Calculated properties

Q: What does ωB97X-D3(BJ) give for gaseous SnMe2(NH2)2⁻ (doublet, anion of: diamidodimethyltin) (remark: the ion is at best metastable)?
A: The zero point energy (ZPE) is 3.231 eV.

Q: What does ωB97X-D3(BJ) give for gaseous Rh(CO)2⁻ (singlet, anion of: dicarbonylrhodium)?
A: The zero point energy (ZPE) is 0.409 eV, the minimum harmonic frequency ω_min is 74 1/cm and the highest harmonic vibrational frequency is 1987 1/cm.

Task: estimate the ωB97X-D3(BJ) result for gaseous Nb(OH)⁺ (quartet, cation of: hydroxoniobium).
Answer: zero point energy (ZPE) 0.334 eV

Task: estimate the ωB97X-D3(BJ) result for gaseous PH2(NHMe)⁺ (doublet, cation of: (methylamino)phosphine).
Answer: zero point energy (ZPE) 1.982 eV

Task: estimate the ωB97X-D3(BJ) result for gaseous Cu(NHMe) (name: (methylamido)copper).
Answer: zero point energy (ZPE) 1.444 eV, minimum harmonic frequency ω_min 182 1/cm and highest harmonic vibrational frequency 3541 1/cm

Task: estimate the ωB97X-D3(BJ) result for gaseous GeCl3(OMe)⁻ (doublet, anion of: trichloro(methoxy)germane).
Answer: zero point energy (ZPE) 1.231 eV

Task: estimate the ωB97X-D3(BJ) result for gaseous Hf(GeH3)Cl3⁻ (doublet, anion of: trichloro(germyl)hafnium).
Answer: zero point energy (ZPE) 0.684 eV, minimum harmonic frequency ω_min 44 1/cm and highest harmonic vibrational frequency 2041 1/cm

Q: What does ωB97X-D3(BJ) give for gaseous Mo(allyl)(CO) (name: (allyl)(carbonyl)molybdenum) (remark: a ground state's spin is unsure)?
A: The zero point energy (ZPE) is 2.132 eV.

Q: What does ωB97X-D3(BJ) give for gaseous TaF2⁻ (triplet, anion of: tantalum difluoride) (remark: a ground state's spin is unsure)?
A: The zero point energy (ZPE) is 0.084 eV.

Q: What does ωB97X-D3(BJ) give for gaseous BH3(NMe3) (name: trihydrido(trimethylamine)boron)?
A: The zero point energy (ZPE) is 4.243 eV.

Task: estimate the ωB97X-D3(BJ) result for gaseous Ru(PhEt)⁻ (quartet, anion of: (ethylbenzene)ruthenium).
Answer: zero point energy (ZPE) 4.303 eV

Task: estimate the ωB97X-D3(BJ) result for gaseous SnCl3(StBu)⁺ (doublet, cation of: (tert-butanethiolato)trichlorotin).
Answer: zero point energy (ZPE) 3.476 eV

Q: What does ωB97X-D3(BJ) give for gaseous BiI3⁺ (doublet, rearranged, cation of: bismuth triiodide)?
A: The zero point energy (ZPE) is 0.049 eV.

Task: estimate the ωB97X-D3(BJ) result for gaseous RuF3(OH) (name: trifluoro(hydroxo)ruthenium) (remark: a ground state's spin is unsure).
Answer: zero point energy (ZPE) 0.554 eV, minimum harmonic frequency ω_min 68 1/cm and highest harmonic vibrational frequency 3813 1/cm

Task: estimate the ωB97X-D3(BJ) result for gaseous Zr(NEtMe) (name: (ethylmethylamido)zirconium) (remark: a ground state's spin is unsure).
Answer: zero point energy (ZPE) 2.998 eV

Q: What does ωB97X-D3(BJ) give for gaseous AuCl (name: gold monochloride)?
A: The zero point energy (ZPE) is 0.023 eV and the vibrational constant ωe is 372 1/cm.

Task: estimate the ωB97X-D3(BJ) result for gaseous SiHBr3⁺ (doublet, cation of: tribromosilane).
Answer: zero point energy (ZPE) 0.339 eV, minimum harmonic frequency ω_min 97 1/cm and highest harmonic vibrational frequency 2369 1/cm

Task: estimate the ωB97X-D3(BJ) result for gaseous CHCl2I⁺ (doublet, cation of: dichloroiodomethane).
Answer: zero point energy (ZPE) 0.519 eV, minimum harmonic frequency ω_min 165 1/cm and highest harmonic vibrational frequency 3203 1/cm

Q: What does ωB97X-D3(BJ) give for gaseous AlH3(py)⁺ (doublet, cation of: trihydrido(pyridine)aluminium)?
A: The zero point energy (ZPE) is 3.012 eV.

Q: What does ωB97X-D3(BJ) give for gaseous cod⁺ (doublet, cation of: 1,5-cyclooctadiene)?
A: The zero point energy (ZPE) is 4.901 eV.

Q: What does ωB97X-D3(BJ) give for gaseous GeMe3(NCO)⁺ (doublet, cation of: (isocyanato)trimethylgermane)?
A: The zero point energy (ZPE) is 3.312 eV.

Q: What does ωB97X-D3(BJ) give for gaseous AlH(OSiH3)⁺ (singlet, cation of: hydrido(siloxo)aluminium)?
A: The zero point energy (ZPE) is 1.005 eV, the minimum harmonic frequency ω_min is 113 1/cm and the highest harmonic vibrational frequency is 2323 1/cm.

Q: What does ωB97X-D3(BJ) give for gaseous acac (name: the neutral radical of the acetylacetonato ligand)?
A: The zero point energy (ZPE) is 2.982 eV.

Q: What does ωB97X-D3(BJ) give for gaseous SiH2(OEt)⁻ (singlet, anion of: ethoxodihydridosilicon)?
A: The zero point energy (ZPE) is 2.297 eV.

Task: estimate the ωB97X-D3(BJ) result for gaseous NbCl4⁺ (singlet, cation of: niobium tetrachloride).
Answer: zero point energy (ZPE) 0.166 eV, minimum harmonic frequency ω_min 126 1/cm and highest harmonic vibrational frequency 523 1/cm

Q: What does ωB97X-D3(BJ) give for gaseous SO2Br⁺ (singlet, rearranged, cation of: bromodioxosulfur)?
A: The zero point energy (ZPE) is 0.244 eV.

Q: What does ωB97X-D3(BJ) give for gaseous HfEtCl⁻ (doublet, anion of: chloro(ethyl)hafnium)?
A: The zero point energy (ZPE) is 1.694 eV.

Task: estimate the ωB97X-D3(BJ) result for gaseous RuO3F2⁺ (doublet, rearranged, cation of: difluorotrioxoruthenium).
Answer: zero point energy (ZPE) 0.401 eV, minimum harmonic frequency ω_min 153 1/cm and highest harmonic vibrational frequency 1364 1/cm

Q: What does ωB97X-D3(BJ) give for gaseous Hf(MeCp)(NMe2)2 (name: bis(dimethylamido)(methylcyclopentadienyl)hafnium)?
A: The zero point energy (ZPE) is 7.509 eV.

Task: estimate the ωB97X-D3(BJ) result for gaseous CHI (name: iodomethylene) (remark: a ground state's spin is unsure).
Answer: zero point energy (ZPE) 0.284 eV

Q: What does ωB97X-D3(BJ) give for gaseous SbH2F⁺ (doublet, rearranged, cation of: fluorodihydridoantimony)?
A: The zero point energy (ZPE) is 0.413 eV.

Q: What does ωB97X-D3(BJ) give for gaseous Ta(CF3)Cl4 (name: tetrachloro(trifluoromethyl)tantalum)?
A: The zero point energy (ZPE) is 0.519 eV.